Simulation summary

Calculations on HfSnO$_4$ (No. 18) with PBEsol yield a calculated band gap of 3.0 eV. Calculations on SnGeO$_4$ (No. 164) (-2% biaxial strain in the (0001) plane) with LDA yield a calculated band gap of 2.6 eV.